First-principles data

FeRhPtAl [Pmmm] (+1% uniaxial strain along [010]) was studied in DFT-PBEsol, where its longest Pt–neighbour distance in the first coordination sphere equals 2.837 angstrom and its ⟨ε⊥⟩ equals -0.368 %.

SrLa₂SnO₆ [R32] was studied in SevenNet-l3i5+D3(BJ) (machine-learned potential), where its volume equals 17.7 Å^3/atom.